According to r2SCAN+rVV10, I2 Mo1 O2 (space group C2/c, No. 15) has a longest distance from O to its first shell of neighbours of 1.882 Å.
At the MACE-MPA-0 (machine-learned potential) level, FeCo5Al3Si3 (space group Imm2) shows a formation energy of -0.6 eV/atom.
At the r2SCAN+D3(BJ) level, Cl2 Se2 Ti1 (space group P1̄, No. 2) shows a lowest optical phonon at the zone centre (negative if imaginary) of 68.82 cm⁻¹.
According to rVV10, Hf4 S1 Se4 Te3 (space group P3m1, No. 156) has a highest zone-centre vibration of the computed cell of 269.1 cm⁻¹ and an energy of mixing from HfSeTe and HfSeS in the P3m1 structure of 6.057 meV/atom.
According to r2SCAN+D3(BJ)-ATM, Al6P3SbAs2 (space group Cm) has a calculated smallest direct gap of 1.484 eV.
At the HISS level, intermetallic Ca₂AgPt₃ (space group R3̄m, No. 166) shows a density of states within about 0.2 eV of the Fermi level of 0.395 states/eV per atom.
At the vdW-DF3-opt2 level, the scandium nitride Sc₃N₂ (space group R3̄m, No. 166) (remark: doubtful: it includes the strain energy of another functional's geometry) shows a formation energy of -1.7 eV/atom.
According to HSE06, intermetallic V₂Co₃Al (space group P4/mmm, No. 123) has a bulk modulus of 163 GPa.